Sr₄ZnIn₃ in P4/mmm, No. 123 by DFT (LDA) => electronic DOS in a window of about ±0.2 eV centered on the Fermi energy 0.659 states/eV per atom
BaZn3Ga in I4mm, (100) surface, 9.0 Å film by DFT (r2SCAN) (remark: doubtful) => electronic DOS in a window of about ±0.2 eV centered on the Fermi energy 0.563 states/eV per atom
Ca2Pd3AuSi4 in P-4m2, neutral Pd vacancy (site 3 of 3), 40-atom cell, from the pure elements by vdW-DF3-opt1 (remark: doubtful: it includes the strain energy of another functional's geometry) => formation energy E_f 1.78 eV
Ti₂Si₃ in P6₃/mmc, No. 194, Mn_Ti, 1 of 16 replaced by hybrid DFT (HSE06) => electronic DOS in a window of about ±0.4 eV centered on the Fermi energy 0.367 states/eV per atom, DOS spin polarization near EF 3.66 %, net spin magnetic moment per cell 3.75 μ_B, highest spin moment of any atom 3.744 μ_B
ZnO in P3m1, No. 156, neutral V_Zn (site 1 of 6), 36-site supercell by DFT-PBEsol (remark: doubtful: the moment doesn't fit the electron count, so bands are partly filled on this k-mesh) => net spin magnetic moment per cell 0.989 μ_B, highest spin moment of any atom 0.257 μ_B
La₂Sc₃(112̄0) surface in R3̄m, No. 166, slab thickness = 5.1 Å by DFT-PBEsol => surface energy γ 1.16 J m⁻²
TiRh4Al5 in P4/mmm, neutral Al vacancy (site 3 of 3), 40-atom cell by DFT (r2SCAN) => average nearest-neighbor outward relaxation at the defect site -0.019 Å, greatest distance moved by any host atom 0.118 Å
LaYSc2O6 in Pmn21 by hybrid DFT (HSE06) => unit cell dimension a 7.994 Å, b-axis length 5.754 Å, c lattice constant 5.541 Å, mass density 5.391 g/cm3, average nearest-neighbour interatomic distance 2.133 Å, shortest interatomic distance 2.077 Å
Ta₂NbV₃Ge₄ in Amm2, No. 38 by DFT-PBEsol => mean atomic volume 15.0 Å3/atom
Mn₃CuO₄ in Fmmm, No. 69 by hybrid DFT (HSE06) (remark: doubtful: the cell and its end members may not have kept one structure) => mixing energy relative to CuO and MnO in the P42/mmc structure -74.08 meV atom⁻¹
Zr₅GaSn₂(1 0 1) surface in I4/mcm, No. 140, slab thickness = 12.2 Å by DFT-PBEsol => electronic DOS in a window of about ±0.2 eV centered on the Fermi energy 1.006 states/eV per atom
TbAgTe₂(0 0 1) surface in P4̄2₁m, No. 113, slab thickness = 9.4 Å by DFT (r2SCAN) (remark: not the ground state) => electron affinity (EA) 4.73 eV
MgPt₂Al(1 1 0) surface in P4/mmm, No. 123, slab thickness = 10.2 Å by DFT (r2SCAN) => average nearest-neighbour interatomic distance 2.620 Å, vertical distance between the film's topmost and bottommost nuclei 8.678 Å, shortest interatomic distance 2.479 Å
PbSnTeS in Pmmm, No. 47 by SCAN (remark: doubtful: it includes the strain energy of another functional's geometry) => formation energy per atom -0.30 eV per atom
Hf₄PdGa in P4/mcc, No. 124, Cd_Pd, 1 of 4 replaced by DFT-PBEsol => substitutional energy 1.96 eV
Ca₃Cu₂Zn₂Sb₄ in P3̄m1, No. 164, neutral Zn_Sb (4-fold site), 44-site supercell by DFT (LDA) => electronic DOS in a window of about ±0.4 eV centered on the Fermi energy 0.179 states/eV per atom
ordered ZnSe₀.₂Te₀.₈(1 0 0) surface in I4̄m2, No. 119, slab thickness = 4.2 Å by vdW-DF2 => electron affinity (EA) 3.92 eV
TiNb2Ru3 in P-3m1, (10-10) surface, 11.4 Å film by HSEsol => computed Eg 0.00 eV
Sn4PtS2Se8 in P3m1, neutral Se vacancy (site 7 of 8), 45-atom cell by r2SCAN+rVV10 => net spin magnetic moment per cell 0.000 μ_B, highest spin moment of any atom 0.000 μ_B
TiFe2Al5 in I4/mmm, (100) surface, 9.8 Å film by r2SCAN+rVV10 (remark: doubtful: it includes the strain energy of another functional's geometry) => surface energy γ 2.00 J m⁻²
Nb2MoSe4Te2 in P3m1 by optB88-vdW (remark: doubtful: it includes the strain energy of another functional's geometry) => formation energy per atom -0.64 eV per atom
Sc₅Ru₄Au(1 0 1) surface in P4/mmm, No. 123, slab thickness = 9.4 Å by PET-OMat-S (machine-learned potential) => surface energy γ 1.89 J m⁻²
CsLaTe₂(112̄0) surface in R3m, No. 160, slab thickness = 4.7 Å by r2SCAN+SOC (remark: doubtful: it includes the strain energy of another functional's geometry) => surface energy γ 0.33 J m⁻²
Mg2AuAg in Fm-3m by DFT (r2SCAN) => unit cell dimension a 6.560 Å
rhombohedral double perovskite Ba₂BiTaO₆, La_Ta, 1 of 4 replaced by DFT (r2SCAN) (remark: doubtful) => substitutional energy 3.85 eV
InGa₂Al₃P₆ in R3, No. 146 by PET-OMAD-S+D3(BJ) (machine-learned potential) => mean atomic volume 20.5 Å3/atom
Hf2CN in R3m by DFT (r2SCAN) => electronic DOS in a window of about ±0.4 eV centered on the Fermi energy 0.305 states/eV per atom
NiC₂N₂S₂ in C2/m, No. 12, neutral Cᵢ, 42-atom simulation cell, with respect to the elemental phases by vdW-DF (remark: doubtful: it includes the strain energy of another functional's geometry) => formation energy E_f 2.33 eV
LiLa₂MoO₆ in P2₁/c, No. 14, neutral V_O (site 3 of 3), 40-atom simulation cell, with respect to the elemental phases by DFT (r2SCAN) => formation energy E_f 5.33 eV
TaMo₅Mn₂Ru₄ in I4mm, No. 107 by DFT-PBEsol => electronic DOS in a window of about ±0.4 eV centered on the Fermi energy 1.139 states/eV per atom, GH 79.60 GPa, E_Hill 218.6 GPa, Poisson's ratio (Voigt–Reuss–Hill average) 0.373, polycrystalline longitudinal elastic wave velocity vl 5.836 km/s, polycrystalline transverse sound velocity 2.626 km/s
Ta₂N(101̄1) surface in P3̄1m, No. 162, slab thickness = 6.7 Å by DFT-PBEsol => surface energy γ 3.16 J m⁻²
Tl₂RuCl₂Br₄(1 1 0) surface in C2/m, No. 12, slab thickness = 11.3 Å by DFT (r2SCAN) => electron affinity (EA) 5.94 eV